First-principles data

r2SCAN+rVV10 predicts that the reaction O-W(NtBu)2(NMe2)* + H2S → O-W(NtBu)2(SH)* + HNMe2 (co-reactant's ligand exchange; following O-H* + W(NtBu)2(NMe2)2 → O-W(NtBu)2(NMe2)* + HNMe2; the grafted W is bonded to one O of the surface) on OH-terminated α-cristobalite SiO2(101) with 4.9 OH nm⁻² as single silanols (calculated in a cell of 1.63 square nanometers) has a final-state W–S bond length (new bond) of 2.33 Å.